First-principles data

* K₃Nb₂S₁₁ [C2/c, No. 15]: LDA (remark: doubtful) hole eff. mass (directional harmonic avg.) 4.488 m0